DFT results

According to DFT (PBEsol), beta-Sn (110) (I41/amd, tetragonal) (8.2 Å film) (remark: doubtful) has a N(E) within ~0.2 eV of E_F of 0.663 states/eV per atom. At the DFT-LDA level, a 2D slab of tetragonal FeTe (1 layer) (remark: doubtful) shows a N(E) within ~0.2 eV of E_F of 0.724 states/eV per atom and a spin polarization around the Fermi energy of -19.77 %.